DFT results

amorphous In-Ga-Zn oxide (In:Ga:Zn = 4:2:3), Zn atom (bonded to 4 O; 3.28 Å from the defect) at interstitial H (charge -1; as H on metal; nearest metals In at 1.8 Å, In at 2.0 Å, Ga at 2.8 Å, Zn at 3.3 Å and Zn at 3.4 Å) | DFT (r2SCAN) (remark: not checked against measurements; a learned potential made the glass; usually not the lowest form at this charge; includes a lasting rearrangement of the glass; without the cell's charged background, about 0.2 eV higher per unit of positive charge; with the core hole its sign may differ) | ΔE<sub>B</sub>(Zn 1s, initial state) with respect to the pristine-film Zn average -0.04 eV | defect-induced initial-state shift in the Zn 1s binding energy of the same atom -0.56 eV
amorphous InGaZnO4, Zn atom (with a share of the trapped electrons; neighbours O at 1.96, 1.99 and 2.11 Å; nearest metal Ga at 2.46 Å; 3.58 Å from the defect) at interstitial H (charge -1; as a hydroxyl; nearest metals In at 2.6 Å, Zn at 2.6 Å, Ga at 2.7 Å, In at 2.7 Å and In at 2.7 Å) | DFT (r2SCAN) (remark: not checked against measurements; a learned potential made the glass; metals trap two of the electrons, and in HSE06 such forms are almost never as stable as charge +1; without the cell's charged background, about 0.2 eV higher per unit of positive charge; with the core hole its sign may differ) | ΔE<sub>B</sub>(Zn 1s, initial state) with respect to the pristine-film Zn average 0.74 eV | defect-induced initial-state shift in the Zn 1s binding energy of the same atom 0.43 eV
amorphous In-Ga-Zn-O (In:Ga:Zn = 1:1:2), Zn atom (bonded to 4 O; 3.21 Å from the defect) at an O vacancy holding one H (charge +1; as H on metal; the missing O was bonded to 2 Ga and 1 Zn; nearest metals Ga at 1.7 Å, Ga at 1.9 Å, Zn at 2.0 Å, In at 3.2 Å and Zn at 3.4 Å) | DFT (r2SCAN) (remark: not checked against measurements; a learned potential made the glass; without the cell's charged background, about 0.2 eV higher per unit of positive charge; with the core hole its sign may differ) | ΔE<sub>B</sub>(Zn 1s, initial state) with respect to the pristine-film Zn average 0.17 eV | defect-induced initial-state shift in the Zn 1s binding energy of the same atom 0.18 eV
amorphous InZnO_x (In/Zn = 1/3), Zn atom (neighbours O at 1.93, 1.96, 1.96 and 2.06 Å; nearest metal Zn at 2.63 Å; 2.61 Å from the defect) at interstitial H (charge +1; as a hydroxyl; nearest metals Zn at 2.4 Å, Zn at 2.5 Å, Zn at 2.6 Å, In at 2.7 Å and Zn at 2.8 Å) | DFT (r2SCAN) (remark: not checked against measurements; a learned potential made the glass; includes a lasting rearrangement of the glass; without the cell's charged background, about 0.2 eV higher per unit of positive charge; with the core hole its sign may differ) | ΔE<sub>B</sub>(Zn 1s, initial state) with respect to the pristine-film Zn average -0.24 eV | defect-induced initial-state shift in the Zn 1s binding energy of the same atom -0.57 eV
amorphous GaZnO_x (Ga/Zn = 1/5), Zn atom (neighbours O at 1.96, 2.02 and 2.15 Å; H at 1.62 Å; nearest metal Zn at 2.81 Å; 1.62 Å from the defect) at interstitial H (charge -1; as H on metal; nearest metals Zn at 1.6 Å, Zn at 1.7 Å, Zn at 2.2 Å, Zn at 2.8 Å and Zn at 3.2 Å) | DFT (r2SCAN) (remark: not checked against measurements; a learned potential made the glass; usually not the lowest form at this charge; includes a lasting rearrangement of the glass; without the cell's charged background, about 0.2 eV higher per unit of positive charge; with the core hole its sign may differ) | ΔE<sub>B</sub>(Zn 1s, initial state) with respect to the pristine-film Zn average 0.66 eV | defect-induced initial-state shift in the Zn 1s binding energy of the same atom 0.50 eV
amorphous InZnO_x (In/Zn = 1/2), Zn atom (bonded to 5 O; 3.74 Å from the defect) at an O vacancy holding one H (charge +1; as H on metal; the missing O was bonded to 2 In and 2 Zn; nearest metals Zn at 1.9 Å, In at 2.1 Å, In at 2.3 Å, Zn at 2.9 Å and Zn at 3.5 Å) | DFT (r2SCAN) (remark: not checked against measurements; a learned potential made the glass; without the cell's charged background, about 0.2 eV higher per unit of positive charge; with the core hole its sign may differ) | ΔE<sub>B</sub>(Zn 1s, initial state) with respect to the pristine-film Zn average -0.05 eV | defect-induced initial-state shift in the Zn 1s binding energy of the same atom 0.06 eV
amorphous In-Ga-Zn-O (In:Ga:Zn = 2:1:1), Zn atom (bonded to 4 O; 3.53 Å from the defect) at an O vacancy holding one H (charge -1; as H on metal; the missing O was bonded to 2 Ga and 1 Zn; nearest metals Ga at 1.7 Å, Ga at 1.9 Å, Zn at 2.4 Å, Ga at 2.6 Å and Ga at 3.7 Å) | DFT (r2SCAN) (remark: not checked against measurements; a learned potential made the glass; the structure isn't a minimum in HSE06; metals trap two of the electrons, and in HSE06 such forms are almost never as stable as charge +1; without the cell's charged background, about 0.2 eV higher per unit of positive charge; with the core hole its sign may differ) | ΔE<sub>B</sub>(Zn 1s, initial state) with respect to the pristine-film Zn average -0.18 eV | defect-induced initial-state shift in the Zn 1s binding energy of the same atom 0.05 eV
amorphous In-Ga-Zn-O (In:Ga:Zn = 1:3:6), Zn atom (bonded to 6 O; to 4 O without the defect; 2.48 Å from the defect) at interstitial H (charge +1; as a hydroxyl; nearest metals Ga at 2.3 Å, Zn at 2.5 Å, In at 2.6 Å, In at 2.9 Å and Ga at 2.9 Å) | DFT (r2SCAN) (remark: not checked against measurements; a learned potential made the glass; without the cell's charged background, about 0.2 eV higher per unit of positive charge; with the core hole its sign may differ) | ΔE<sub>B</sub>(Zn 1s, initial state) with respect to the pristine-film Zn average -0.28 eV | defect-induced initial-state shift in the Zn 1s binding energy of the same atom 0.03 eV
amorphous In-Ga-Zn-O (In:Ga:Zn = 5:1:6), Zn atom (bonded to 5 O; 3.96 Å from the defect) at an O vacancy holding one H (charge -1; as H on metal; the missing O was bonded to 2 In and 2 Zn; nearest metals Zn at 2.0 Å, Zn at 2.1 Å, In at 2.1 Å, In at 2.3 Å and In at 3.7 Å) | DFT (r2SCAN) (remark: not checked against measurements; a learned potential made the glass; metals trap two of the electrons, and in HSE06 such forms are almost never as stable as charge +1; includes a lasting rearrangement of the glass; without the cell's charged background, about 0.2 eV higher per unit of positive charge; with the core hole its sign may differ) | ΔE<sub>B</sub>(Zn 1s, initial state) with respect to the pristine-film Zn average -0.01 eV | defect-induced initial-state shift in the Zn 1s binding energy of the same atom 0.01 eV
amorphous In-Ga-Zn-O (In:Ga:Zn = 1:3:2), Zn atom (bonded to 4 O; 3.96 Å from the defect) at an O vacancy holding one H (charge +1; as H on metal; the missing O was bonded to 3 Ga and 1 Zn; nearest metals Ga at 1.8 Å, Ga at 2.2 Å, Ga at 2.3 Å, Zn at 2.3 Å and Ga at 2.9 Å) | DFT (r2SCAN) (remark: not checked against measurements; a learned potential made the glass; without the cell's charged background, about 0.2 eV higher per unit of positive charge; with the core hole its sign may differ) | ΔE<sub>B</sub>(Zn 1s, initial state) with respect to the pristine-film Zn average 0.26 eV | defect-induced initial-state shift in the Zn 1s binding energy of the same atom 0.10 eV
amorphous In-Ga-Zn-O (In:Ga:Zn = 1:2:1), Zn atom (bonded to 4 O; to 5 O without the defect; 2.77 Å from the defect) at interstitial H (charge +1; as a hydroxyl; nearest metals Zn at 2.3 Å, Ga at 2.5 Å, In at 2.7 Å, Zn at 2.8 Å and Ga at 3.0 Å) | DFT (r2SCAN) (remark: not checked against measurements; a learned potential made the glass; includes a lasting rearrangement of the glass; without the cell's charged background, about 0.2 eV higher per unit of positive charge; with the core hole its sign may differ) | ΔE<sub>B</sub>(Zn 1s, initial state) with respect to the pristine-film Zn average 0.22 eV | defect-induced initial-state shift in the Zn 1s binding energy of the same atom 0.20 eV
amorphous In-Ga-Zn oxide (In:Ga:Zn = 1:1:4), Zn atom (bonded to 3 O and 1 H; to 4 O without the defect; 1.74 Å from the defect) at an O vacancy holding one H (charge +1; as H on metal; the missing O was bonded to 1 Ga and 2 Zn; nearest metals Zn at 1.9 Å, Ga at 1.9 Å, Zn at 2.3 Å, Zn at 3.5 Å and In at 3.6 Å) | DFT (r2SCAN) (remark: not checked against measurements; a learned potential made the glass; without the cell's charged background, about 0.2 eV higher per unit of positive charge; with the core hole its sign may differ) | ΔE<sub>B</sub>(Zn 1s, initial state) with respect to the pristine-film Zn average 0.77 eV | defect-induced initial-state shift in the Zn 1s binding energy of the same atom 1.08 eV
amorphous InZnO_x (In/Zn = 1/5), Zn atom (bonded to 4 O; 3.64 Å from the defect) at an O vacancy (charge +2; the missing O was bonded to 4 Zn; nearest metals Zn at 2.0 Å, Zn at 2.4 Å, Zn at 2.4 Å, Zn at 2.5 Å and Zn at 3.2 Å) | DFT (r2SCAN) (remark: not checked against measurements; a learned potential made the glass; includes a lasting rearrangement of the glass; without the cell's charged background, about 0.2 eV higher per unit of positive charge; with the core hole its sign may differ) | ΔE<sub>B</sub>(Zn 1s, initial state) with respect to the pristine-film Zn average 0.43 eV | defect-induced initial-state shift in the Zn 1s binding energy of the same atom 0.28 eV
amorphous In-Ga-Zn-O (In:Ga:Zn = 2:1:3), Zn atom (with a share of the trapped electrons; neighbours O at 1.87, 2.19 and 2.22 Å; nearest metal In at 2.46 Å; 2.41 Å from the defect) at an O vacancy holding one H (charge -1; as H on metal; the missing O was bonded to 1 In, 1 Ga and 2 Zn; nearest metals In at 1.9 Å, Ga at 1.9 Å, Zn at 2.4 Å, Zn at 2.4 Å and Zn at 3.4 Å) | DFT (r2SCAN) (remark: not checked against measurements; a learned potential made the glass; it may ionize in a larger cell; metals trap two of the electrons, and in HSE06 such forms are almost never as stable as charge +1; without the cell's charged background, about 0.2 eV higher per unit of positive charge; with the core hole its sign may differ) | ΔE<sub>B</sub>(Zn 1s, initial state) with respect to the pristine-film Zn average 1.30 eV | defect-induced initial-state shift in the Zn 1s binding energy of the same atom 0.78 eV
amorphous In-Ga-Zn-O (In:Ga:Zn = 3:2:1), Zn atom (bonded to 4 O; 3.99 Å from the defect) at an O vacancy holding two H (charge 0; as two H on metals; the missing O was bonded to 2 In and 1 Zn; nearest metals In at 2.0 Å, Zn at 2.3 Å, In at 2.4 Å, Ga at 2.8 Å and Ga at 3.4 Å) | DFT (r2SCAN) (remark: not checked against measurements; a learned potential made the glass; with the core hole its sign may differ) | ΔE<sub>B</sub>(Zn 1s, initial state) with respect to the pristine-film Zn average 0.61 eV | defect-induced initial-state shift in the Zn 1s binding energy of the same atom 0.10 eV
amorphous Ga-Zn oxide (Ga:Zn = 1:1), Zn atom (neighbours O at 1.95, 1.96 and 2.15 Å; H at 1.64 Å; nearest metal Ga at 2.81 Å; 1.64 Å from the defect) at an O vacancy holding one H (charge -1; as H on metal; the missing O was bonded to 2 Ga and 2 Zn; nearest metals Ga at 1.5 Å, Ga at 1.6 Å, Zn at 1.9 Å, Zn at 2.4 Å and Zn at 2.9 Å) | DFT (r2SCAN) (remark: not checked against measurements; a learned potential made the glass; metals trap two of the electrons, and in HSE06 such forms are almost never as stable as charge +1; without the cell's charged background, about 0.2 eV higher per unit of positive charge; with the core hole its sign may differ) | ΔE<sub>B</sub>(Zn 1s, initial state) with respect to the pristine-film Zn average 0.08 eV | defect-induced initial-state shift in the Zn 1s binding energy of the same atom -0.28 eV